First-principles data

Crystal  Space group  System  Functional  Remark  Relaxed ΔW_sep per Mn atom (bulk-to-surface E_seg, negative if embrittling) [eV]  Relative change in relaxed W_sep vs. the pure crystal [%]
Cu  Fm-3m  cleavage through a sheet of Mn on Cu sites in the (111) plane, 9.04 Mn per nm² or 1 per 2 primitive cells of the plane, neutral cell, cut between atomic planes 2.06 Å apart  r2SCAN  this method missed its lab check  -0.05  -2.4